DFT results

Q: What does r2SCAN+rVV10 give for GeZr2S3Se3 (space group P3m1)?
A: The theoretical density is 4.689 g/cm^3, the mean NN distance is 2.569 Å, the unit cell dimension a is 3.657 Å, the lattice parameter c is 17.98 Å and the mean distance d_avg of the 6 nearest atoms from the Ge site is 2.533 Å.

Task: estimate the HSE06+D3(BJ) result for Sb2S2Te (space group R-3m) (+1.5% biaxial strain in the (0001) plane, other dimensions held).
Answer: calculated electronic band gap 1.1 eV

Task: estimate the PET-OMat-S (machine-learned potential) result for CrCuTe4 (space group P2/m).
Answer: incompressibility 24 GPa

Task: estimate the PBEsol+DMFT result for MgFePt2 (space group P4/mmm).
Answer: largest paramagnetic-state d-shell local moment at long times 2.794 μ_B and largest equal-time local magnetic moment of any d shell 2.948 μ_B